According to rev-vdW-DF2, Mo₃SSe₇Ti (No. 8) (at p = 2 GPa) has a volume of 19.5 Å^3/atom.
According to optPBE-vdW, FeLa₂NiRu₂ (No. 12) has a net spin moment of 0.42 μB/atom.